DFT results

[r2SCAN on HSE06 geometries] monoclinic HfO2 (No. 14), complex formed by a zirconium-on-hafnium substitution and an oxygen self-interstitial (Zr_Hf–O_i), charge +1, spin 1/2, about C1 symmetry, nucleus: O with 2 Hf at 2.06 to 2.13 Å, 1 Zr at 2.10 Å and 1 O at 2.20 Å, 2.2 Å from the atom with the most spin (remark: this charge is never the stable one; in a test radical the isotropic part was over 25% off the all-electron value): isotropic ¹⁷O hyperfine constant A_iso = -40.3 MHz, anisotropic ¹⁷O hyperfine coupling constant b (A∥ = a + 2b) = -34.1 MHz